Task: estimate the r2SCAN result for K2Na3B3 (P-3m1).
Answer: ΔE_f 0.24 eV per atom

Q: What does r2SCAN give for Ag3InGeO5 (P21/m)?
A: The ΔE_f is -1.07 eV per atom.

Q: What does r2SCAN give for double perovskite Ba2YMoO6?
A: The ΔE_f is -3.08 eV per atom.

Q: What does r2SCAN give for La3LuO6 (P21/c)?
A: The ΔE_f is -3.67 eV per atom.

Q: What does r2SCAN give for B2O3 (I213)?
A: The ΔE_f is -2.51 eV per atom.
In the lab, B2O3 (hexagonal, P3121) shows a formation enthalpy of -1273.5 kJ/mol (298 K).

Q: What does r2SCAN give for PmScSiO5 (C2/c)?
A: The ΔE_f is -3.56 eV per atom.

Q: What does r2SCAN+rVV10 give for Sb2Si3S6 (P-1)?
A: The ΔE_f is -0.59 eV per atom.

Q: What does r2SCAN+U give for LiMnRuO4 (P3121)?
A: The ΔE_f is -1.74 eV per atom.

Task: estimate the r2SCAN result for Nb4Fe5Ge3 (Amm2).
Answer: ΔE_f -0.25 eV per atom

Task: estimate the PBE0 result for ordered Cs0.5Li0.5Cl (P4/nmm).
Answer: ΔE_f -2.04 eV per atom

Task: estimate the r2SCAN+rVV10 result for La2Sn2O5 (P2/c).
Answer: ΔE_f -2.68 eV per atom

Task: estimate the r2SCAN result for Li7Nb2O9 (P-1).
Answer: ΔE_f -2.46 eV per atom

Q: What does r2SCAN give for Sr3IrO5 (P-1)?
A: The ΔE_f is -2.36 eV per atom.

Q: What does PBEsol give for CoMo4S8 (P3m1)?
A: The ΔE_f is -0.86 eV per atom.

Task: estimate the r2SCAN result for SrTaCu2As3 (P42/mnm).
Answer: ΔE_f -0.55 eV per atom

Q: What does r2SCAN+U give for MgNiFeRuO6 (R3)?
A: The ΔE_f is -1.70 eV per atom.

Q: What does r2SCAN+U give for Ac2FeAlO6 (R32)?
A: The ΔE_f is -3.26 eV per atom.

Task: estimate the r2SCAN+rVV10 result for monoclinic CuF2.
Answer: ΔE_f -1.85 eV per atom
As measured, CuF2 (P21/c) has a formation enthalpy of -549.2 kJ/mol, or -1.897 eV/atom (298 K).

Task: estimate the r2SCAN result for Hf3N4 (Pnma).
Answer: ΔE_f -1.85 eV per atom

Q: What does r2SCAN+U give for Na3CrO4 (Pmn21)?
A: The ΔE_f is -1.96 eV per atom.

Task: estimate the r2SCAN+rVV10 result for CdSn2As2 (Pc).
Answer: ΔE_f -0.12 eV per atom

Q: What does r2SCAN+D4 give for BiSb (Pnma)?
A: The ΔE_f is 0.03 eV per atom.

Task: estimate the r2SCAN+rVV10 result for Cu3Nb2N3S (P21).
Answer: ΔE_f -0.66 eV per atom

Task: estimate the r2SCAN result for Fe4Al4Si (P4/m).
Answer: ΔE_f -0.20 eV per atom